Simulation summary

Task: estimate the r²SCAN+rVV10 result for the etch step (*O)3Si(OCH3) + HF(g) + H2O(g) → (*O)3SiF + CH3OH(g) + H2O(g) (HF replacing OCH3, with H2O as the proton's relay) on α-cristobalite SiO<sub>2</sub>(101) slab terminated by 4.9 single Si–OH groups per nm² of surface (1.63 nm² cell) (remark: not checked against measurements).
Answer: coadsorption energy E<sub>coads</sub> of both reactant molecules (negative = bound) -1.42 eV, reaction energy from separated reactants to separated products -0.18 eV, E(separated products) − E(separated reactants) at the best site found -0.28 eV, relative energy of the adsorbed product state (separated reactants = 0) -1.28 eV and ΔE<sub>des</sub> for removal of both gas-phase products 1.10 eV